| Crystal | Symmetry | Case | Method | Result |
|---|---|---|---|---|
| Be₄TeO₇ | F-43m | temperature: 300 K | r²SCAN | phonon frequency below which 50% of the heat is carried 122 cm-1; phonon frequency below which 90% of the heat is carried 405 cm-1 |
| Lu7YO12 | I212121 | - | r²SCAN | RMS atomic displacement (Lu, a axis, 298 K) 0.061 Å; square root of the b-axis mean-square displacement of Lu at 298 K 0.061 Å; rms thermal displacement of Lu atoms parallel to c at 298 K 0.061 Å; RMS atomic displacement (Y, a axis, 298 K) 0.061 Å; square root of the b-axis mean-square displacement of Y at 298 K 0.061 Å; rms thermal displacement of Y atoms parallel to c at 298 K 0.060 Å |
| BaCaGa4O8 | Imm2 | - | r²SCAN | bandgap temperature coefficient dE_g/dT at room temperature -1.14 meV/K; energy gap shift due to zero-point motion -489 meV; ΔEg at room temperature relative to the static-lattice gap -702 meV; change in band gap from 0 to 300 K -213 meV; average electronic dielectric constant 3.30 |
| CoV₂S₆ (cobalt vanadium sulfide) | C2/m | temperature: 300 K | r²SCAN+rVV10 | median speed of the phonons responsible for heat conduction along the hardest heat-flow direction 1.4 km/s; median phonon scattering time for heat-carrying modes in the direction of poorest heat conduction 53 ps |